DFT results

| Compound | Symmetry | Functional | Modulus of elasticity in shear [GPa] | Young's modulus [GPa] |
|---|---|---|---|---|
| Pr$_2$MgGe$_3$ | #62 | r2SCAN meta-GGA | 43 | 107 |
| BiO2 | C2/c | r2SCAN+rVV10 | 52 | 132 |
| YNiSi3 | Cmmm | r2SCAN meta-GGA | 93.5 | 226 |
| Y3InS6 | R3 | r2SCAN meta-GGA | 26 | 71 |
| yttrium disulfide | #14 | r2SCAN meta-GGA | 48 | 120 |
| K$_2$GeH$_6$ | #225 | r2SCAN+rVV10 | 13 | 31 |
| Ca$_8$Mn$_3$N$_8$ | #12 | r2SCAN meta-GGA | 46 | 116 |
| ordered Hf$_{0.5}$Zr$_{0.5}$N | #123 | r2SCAN meta-GGA | 163 | 409 |
| Na$_2$AgSb | #63 | r2SCAN meta-GGA | 16 | 40 |
| Nb$_2$PtTe$_6$ | #12 | r2SCAN+D4 | 15 | 39 |
| CaCu$_2$O$_2$ | #62 | r2SCAN meta-GGA | 26 | 71 |
| LaAgIn$_5$ | #123 | r2SCAN+rVV10 | 25 | 67 |
| Cd6MnO8 | Fm-3m | r2SCAN+U | 51 | 136 |
| Sc3Ni2Zn3 | Cmcm | r2SCAN meta-GGA | 25 | 70 |
| ThCd$_3$ | #194 | r2SCAN meta-GGA | 19 | 53 |
| ordered Mg$_{0.8}$Zn$_{0.2}$O | #87 | r2SCAN+rVV10 | 123 | 299 |
| tetradymite (Bi$_2$Te$_2$S) | - | r2SCAN+rVV10 | 19 | 46 |
| MoOs3 | Pm-3m | r2SCAN meta-GGA | 225 | 565 |
| AgSnTe$_2$ | #123 | r2SCAN meta-GGA | 22 | 58 |
| SrZnOS | P63mc | r2SCAN meta-GGA | 34 | 87 |
| MgIn$_5$O$_8$ | #216 | r2SCAN meta-GGA | 52 | 140 |
| Cs2Li2GeO4 | P-1 | r2SCAN meta-GGA | 20 | 52 |
| KZnScTe$_3$ | #63 | r2SCAN meta-GGA | 12 | 30 |
| CaCu$_4$As$_2$ | #166 | r2SCAN meta-GGA | 22 | 62 |